Computed values

thermal ALD of ScSi on Sc/Si-terminated ScSi(010) (axes c < a < b) from Sc(N(CH3)2)3, then SiH3CH3, doses: 10 Pa for 2 s then 100 Pa for 10 s, with 5 s purges by a mean-field microkinetic model on rev-vdW-DF2 (worse than guessing on published processes) (remark: this model missed its lab check; the model has no silicide that is richer in Si; growth from the precursor alone may be false; the model has no sink for the precursor's carbon, so any that stays limits growth; saturation is unsure, as dense layers rebuild the surface; no growth of ScSi, with solid C favoured; that may be false, as this functional puts deposition too far uphill) → net Sc gain per ALD cycle at a substrate temperature of 300 °C 0.00 atoms/nm²